Compound & Symmetry & Functional & Highest magnetic moment on any atom [μ_B] & Magnetization [T] & Energy gain of the FM state over the most stable alternative spin configuration [meV per magnetic atom] \\
\hline
AgMnCl$_3$ & #155 & r²SCAN+rVV10 & 4.41 & 0.00 & -29 \\